compound & space group & case & theory & result \\
\hline
trigonal Cu2PbGeO4 & P-3m1 & at p = 4 GPa & LDA & N(E) within ~0.2 eV of E_F 0.348 states/eV per atom \\
monoclinic HfPtSe2Te2 & P2/m & at p = 3 GPa & PBEsol & atomic volume 22.7 Å^3/atom \\